Simulation summary

According to r2SCAN+rVV10 with HSE06 band edges, P-62m CaP(10-10) on Pnnm OsP2(001) has a valence band offset (film relative to the substrate) of -0.03 eV and a conduction band offset (film relative to the substrate) of -0.38 eV.